MgCoO2 in Pmn21, +2% biaxial strain in the (010) plane, other dimensions held | GGA-PBEsol | mean nearest-neighbour (NN) spacing: 1.978 angstrom | shortest center-to-vertex distance in the O coordination polyhedron: 1.971 angstrom | first-shell O bond distance (max.): 2.002 angstrom
orthorhombic lead mercury telluride Pb2HgTe3 in No. 44, on the lattice of Cd2HgTe3 | GGA-PBE | mean nearest-neighbour (NN) spacing: 2.877 angstrom | Pb-site bond length averaged over the 4 nearest neighbours: 3.035 angstrom
SnNb2S6, sheet | GGA-PBEsol | mean nearest-neighbour (NN) spacing: 2.492 angstrom | separation of the outermost nuclei along the surface normal: 3.844 angstrom | lattice constant a: 3.191 angstrom | unit cell dimension b: 19.99 angstrom | Sn-site bond length averaged over the 4 nearest neighbours: 2.726 angstrom
tetragonal gold vanadium oxide Au4VO4 in No. 82, on the lattice of Ag4VO4 | GGA-PBEsol | mean nearest-neighbour (NN) spacing: 1.932 angstrom | Au-site bond length averaged over the 3 nearest neighbours: 2.338 angstrom